First-principles data

Task: estimate the r2SCAN result for the (1 0 1) surface of double perovskite NaLaMgWO₆ in C2/m.
Answer: surface energy γ 1.07 J m-2

Task: estimate the r2SCAN+rVV10 result for the (1 1 1) surface of LaCu₂Sb₂ (lanthanum copper antimonide) in Cmcm.
Answer: surface energy γ 1.03 J m-2

Task: estimate the r2SCAN result for the (0 1 0) surface of Zr₃ZnN (zirconium zinc nitride) in Cmcm.
Answer: surface energy γ 1.76 J m-2

Task: estimate the r2SCAN result for the (211) surface of ScZr2Ga2 in P4/mbm.
Answer: surface energy γ 1.73 J m-2